Simulation summary

According to DFT-r2SCAN, Ag2Sr2S2Se [No. 12] has a mean separation ⟨d⟩ between strontium and its 9 closest neighbors of 3.205 Å.

According to DFT-PBEsol, Sn8SrBa3 [No. 31] has a mean separation ⟨d⟩ between strontium and its 9 closest neighbors of 3.503 Å.